## C2H4* → 2 CH2* on Mo(111)
optB88-vdW//rev-vdW-DF2 results
remark: not checked against measurements
ΔE of reaction with adsorbates at infinite separation: 0.19 eV

## amorphous HfO2 with 6.7 OH/nm², reaction O-H* + Hf(NMe2)4 → O-Hf(NMe2)3* + HNMe2 (Hf(NMe2)4 = tetrakis(dimethylamido)hafnium) at a full inhibitor layer of benzenethiol (bound by PhSH + OH* → C6H5S* + H2O; 4.2 per nm²), 1.19 nm² of surface per supercell
ωB97M-V//r2SCAN+rVV10 results
remark: not checked against measurements; a surface atom is drawn up, over an unknown barrier; one patch of a glass that a learned potential made; other bonds change too
reaction energy including product desorption, relative to the separated reactants: 0.57 eV